DFT results

With r2SCAN+U, we obtain for orthorhombic YMnO3 (space group Pnma) a lattice vibrational free energy at 50 K of 64 meV atom⁻¹, a lattice vibrational free energy at 100 K of 62 meV atom⁻¹, a lattice vibrational free energy at 200 K of 54 meV atom⁻¹, a lattice vibrational free energy at 298 K of 39 meV atom⁻¹, a lattice vibrational free energy at 600 K of -46 meV atom⁻¹ and a lattice vibrational free energy at 1000 K of -214 meV atom⁻¹.
With r²SCAN, we obtain for Ca2TeF2 (space group I4/mmm) a lattice vibrational free energy at 50 K of 36 meV atom⁻¹, a lattice vibrational free energy at 100 K of 33 meV atom⁻¹, a lattice vibrational free energy at 200 K of 17 meV atom⁻¹, a lattice vibrational free energy at 298 K of -10 meV atom⁻¹, a lattice vibrational free energy at 600 K of -134 meV atom⁻¹ and a lattice vibrational free energy at 1000 K of -357 meV atom⁻¹.
Calculations on Ba6TeSe5 (space group C2/m) with r2SCAN+rVV10 yield a lattice vibrational free energy at 50 K of 16 meV atom⁻¹, a lattice vibrational free energy at 100 K of 9 meV atom⁻¹, a lattice vibrational free energy at 200 K of -22 meV atom⁻¹, a lattice vibrational free energy at 298 K of -64 meV atom⁻¹, a lattice vibrational free energy at 600 K of -238 meV atom⁻¹ and a lattice vibrational free energy at 1000 K of -530 meV atom⁻¹.
Calculations on La2Ti4O11 (space group C2/c) with r²SCAN yield a lattice vibrational free energy at 50 K of 68 meV atom⁻¹, a lattice vibrational free energy at 100 K of 66 meV atom⁻¹, a lattice vibrational free energy at 200 K of 57 meV atom⁻¹, a lattice vibrational free energy at 298 K of 41 meV atom⁻¹, a lattice vibrational free energy at 600 K of -43 meV atom⁻¹ and a lattice vibrational free energy at 1000 K of -211 meV atom⁻¹.
With r²SCAN, we obtain for stannite-type copper cobalt tin sulfide a lattice vibrational free energy at 50 K of 37 meV atom⁻¹, a lattice vibrational free energy at 100 K of 34 meV atom⁻¹, a lattice vibrational free energy at 200 K of 17 meV atom⁻¹, a lattice vibrational free energy at 298 K of -11 meV atom⁻¹, a lattice vibrational free energy at 600 K of -135 meV atom⁻¹ and a lattice vibrational free energy at 1000 K of -360 meV atom⁻¹.
Calculations on K4GeO4 (potassium orthogermanate) (space group P-1) with r²SCAN yield a lattice vibrational free energy at 50 K of 48 meV atom⁻¹, a lattice vibrational free energy at 100 K of 44 meV atom⁻¹, a lattice vibrational free energy at 200 K of 28 meV atom⁻¹, a lattice vibrational free energy at 298 K of 3 meV atom⁻¹, a lattice vibrational free energy at 600 K of -113 meV atom⁻¹ and a lattice vibrational free energy at 1000 K of -325 meV atom⁻¹.
With r²SCAN, we obtain for Ga2Al2As2O9 (space group Pbam) a lattice vibrational free energy at 50 K of 77 meV atom⁻¹, a lattice vibrational free energy at 100 K of 76 meV atom⁻¹, a lattice vibrational free energy at 200 K of 69 meV atom⁻¹, a lattice vibrational free energy at 298 K of 55 meV atom⁻¹, a lattice vibrational free energy at 600 K of -21 meV atom⁻¹ and a lattice vibrational free energy at 1000 K of -175 meV atom⁻¹.
Calculations on Ba3BPS7 (space group Pnma) with r2SCAN+rVV10 yield a lattice vibrational free energy at 50 K of 44 meV atom⁻¹, a lattice vibrational free energy at 100 K of 40 meV atom⁻¹, a lattice vibrational free energy at 200 K of 21 meV atom⁻¹, a lattice vibrational free energy at 298 K of -8 meV atom⁻¹, a lattice vibrational free energy at 600 K of -134 meV atom⁻¹ and a lattice vibrational free energy at 1000 K of -360 meV atom⁻¹.
Calculations on MnHf(SO4)3 (space group R3c) with r2SCAN+U yield a lattice vibrational free energy at 50 K of 93 meV atom⁻¹, a lattice vibrational free energy at 100 K of 91 meV atom⁻¹, a lattice vibrational free energy at 200 K of 80 meV atom⁻¹, a lattice vibrational free energy at 298 K of 63 meV atom⁻¹, a lattice vibrational free energy at 600 K of -19 meV atom⁻¹ and a lattice vibrational free energy at 1000 K of -179 meV atom⁻¹.
Calculations on Fe9O10 (space group P-1) with r2SCAN+U yield a lattice vibrational free energy at 50 K of 56 meV atom⁻¹, a lattice vibrational free energy at 100 K of 55 meV atom⁻¹, a lattice vibrational free energy at 200 K of 46 meV atom⁻¹, a lattice vibrational free energy at 298 K of 28 meV atom⁻¹, a lattice vibrational free energy at 600 K of -64 meV atom⁻¹ and a lattice vibrational free energy at 1000 K of -242 meV atom⁻¹.
Calculations on MnGa2O4 (manganese gallate) (space group I-4) with r2SCAN+U yield a lattice vibrational free energy at 50 K of 68 meV atom⁻¹, a lattice vibrational free energy at 100 K of 66 meV atom⁻¹, a lattice vibrational free energy at 200 K of 56 meV atom⁻¹, a lattice vibrational free energy at 298 K of 39 meV atom⁻¹, a lattice vibrational free energy at 600 K of -49 meV atom⁻¹ and a lattice vibrational free energy at 1000 K of -222 meV atom⁻¹.
Calculations on spessartine (Mn3Al2Si3O12) with r2SCAN+U yield a lattice vibrational free energy at 50 K of 86 meV atom⁻¹, a lattice vibrational free energy at 100 K of 85 meV atom⁻¹, a lattice vibrational free energy at 200 K of 79 meV atom⁻¹, a lattice vibrational free energy at 298 K of 67 meV atom⁻¹, a lattice vibrational free energy at 600 K of -2 meV atom⁻¹ and a lattice vibrational free energy at 1000 K of -146 meV atom⁻¹.
Calculations on ZrTi2Ga4 (space group I4/mmm) with r²SCAN yield a lattice vibrational free energy at 50 K of 33 meV atom⁻¹, a lattice vibrational free energy at 100 K of 30 meV atom⁻¹, a lattice vibrational free energy at 200 K of 13 meV atom⁻¹, a lattice vibrational free energy at 298 K of -15 meV atom⁻¹, a lattice vibrational free energy at 600 K of -143 meV atom⁻¹ and a lattice vibrational free energy at 1000 K of -372 meV atom⁻¹.
Calculations on LaMoO4 (space group Cmcm) with r2SCAN+U yield a lattice vibrational free energy at 50 K of 62 meV atom⁻¹, a lattice vibrational free energy at 100 K of 60 meV atom⁻¹, a lattice vibrational free energy at 200 K of 49 meV atom⁻¹, a lattice vibrational free energy at 298 K of 29 meV atom⁻¹, a lattice vibrational free energy at 600 K of -67 meV atom⁻¹ and a lattice vibrational free energy at 1000 K of -249 meV atom⁻¹.
With r2SCAN+rVV10, we obtain for HoBi (space group Fm-3m) a lattice vibrational free energy at 50 K of 16 meV atom⁻¹, a lattice vibrational free energy at 100 K of 8 meV atom⁻¹, a lattice vibrational free energy at 200 K of -24 meV atom⁻¹, a lattice vibrational free energy at 298 K of -67 meV atom⁻¹, a lattice vibrational free energy at 600 K of -245 meV atom⁻¹ and a lattice vibrational free energy at 1000 K of -540 meV atom⁻¹.
With r²SCAN, we obtain for B19 MoRh (space group Pmma) a lattice vibrational free energy at 50 K of 32 meV atom⁻¹, a lattice vibrational free energy at 100 K of 30 meV atom⁻¹, a lattice vibrational free energy at 200 K of 14 meV atom⁻¹, a lattice vibrational free energy at 298 K of -13 meV atom⁻¹, a lattice vibrational free energy at 600 K of -138 meV atom⁻¹ and a lattice vibrational free energy at 1000 K of -364 meV atom⁻¹.
Calculations on LiCrBr4 (space group P2/m) with r2SCAN+U+rVV10 yield a lattice vibrational free energy at 50 K of 29 meV atom⁻¹, a lattice vibrational free energy at 100 K of 25 meV atom⁻¹, a lattice vibrational free energy at 200 K of 4 meV atom⁻¹, a lattice vibrational free energy at 298 K of -28 meV atom⁻¹, a lattice vibrational free energy at 600 K of -169 meV atom⁻¹ and a lattice vibrational free energy at 1000 K of -414 meV atom⁻¹.
With r²SCAN, we obtain for pyrochlore yttrium dititanate a lattice vibrational free energy at 50 K of 64 meV atom⁻¹, a lattice vibrational free energy at 100 K of 62 meV atom⁻¹, a lattice vibrational free energy at 200 K of 52 meV atom⁻¹, a lattice vibrational free energy at 298 K of 34 meV atom⁻¹, a lattice vibrational free energy at 600 K of -56 meV atom⁻¹ and a lattice vibrational free energy at 1000 K of -232 meV atom⁻¹.
Calculations on LaYO2Se (space group P2_1/m) with r²SCAN yield a lattice vibrational free energy at 50 K of 45 meV atom⁻¹, a lattice vibrational free energy at 100 K of 42 meV atom⁻¹, a lattice vibrational free energy at 200 K of 27 meV atom⁻¹, a lattice vibrational free energy at 298 K of 3 meV atom⁻¹, a lattice vibrational free energy at 600 K of -112 meV atom⁻¹ and a lattice vibrational free energy at 1000 K of -321 meV atom⁻¹.
Calculations on Y3SbO7 (space group Cmcm) with r²SCAN yield a lattice vibrational free energy at 50 K of 64 meV atom⁻¹, a lattice vibrational free energy at 100 K of 63 meV atom⁻¹, a lattice vibrational free energy at 200 K of 53 meV atom⁻¹, a lattice vibrational free energy at 298 K of 37 meV atom⁻¹, a lattice vibrational free energy at 600 K of -51 meV atom⁻¹ and a lattice vibrational free energy at 1000 K of -224 meV atom⁻¹.
Calculations on RbDy(SO4)2 (space group Pnna) with r²SCAN yield a lattice vibrational free energy at 50 K of 88 meV atom⁻¹, a lattice vibrational free energy at 100 K of 86 meV atom⁻¹, a lattice vibrational free energy at 200 K of 76 meV atom⁻¹, a lattice vibrational free energy at 298 K of 58 meV atom⁻¹, a lattice vibrational free energy at 600 K of -26 meV atom⁻¹ and a lattice vibrational free energy at 1000 K of -189 meV atom⁻¹.
With r²SCAN, we obtain for Cu6TiMoSe8 (space group P-42m) a lattice vibrational free energy at 50 K of 30 meV atom⁻¹, a lattice vibrational free energy at 100 K of 25 meV atom⁻¹, a lattice vibrational free energy at 200 K of 5 meV atom⁻¹, a lattice vibrational free energy at 298 K of -26 meV atom⁻¹, a lattice vibrational free energy at 600 K of -165 meV atom⁻¹ and a lattice vibrational free energy at 1000 K of -408 meV atom⁻¹.
With r²SCAN, we obtain for Cu2Mg(PO4)2 (space group P1) a lattice vibrational free energy at 50 K of 88 meV atom⁻¹, a lattice vibrational free energy at 100 K of 87 meV atom⁻¹, a lattice vibrational free energy at 200 K of 80 meV atom⁻¹, a lattice vibrational free energy at 298 K of 67 meV atom⁻¹, a lattice vibrational free energy at 600 K of -6 meV atom⁻¹ and a lattice vibrational free energy at 1000 K of -155 meV atom⁻¹.
With r²SCAN, we obtain for Sr2TbCu2GaO7 (space group Ima2) a lattice vibrational free energy at 50 K of 55 meV atom⁻¹, a lattice vibrational free energy at 100 K of 52 meV atom⁻¹, a lattice vibrational free energy at 200 K of 41 meV atom⁻¹, a lattice vibrational free energy at 298 K of 20 meV atom⁻¹, a lattice vibrational free energy at 600 K of -80 meV atom⁻¹ and a lattice vibrational free energy at 1000 K of -270 meV atom⁻¹.